Simulation summary

We ran HSE06 hybrid DFT on the (100) surface of In4GaAs4Sb [I-4m2] (4.3 Å film) and found that its computed lowest direct bandgap is 1.319 eV.